DFT results

RhReHf2 in #123 was studied in LDA (remark: doubtful), where its average electron speed at the Fermi level equals 4.742 10⁵ m/s.
Within rMS-RPBEl, HgPtSr2 in #160 (remark: doubtful) is found to have an average electron speed at the Fermi level of 5.120 10⁵ m/s.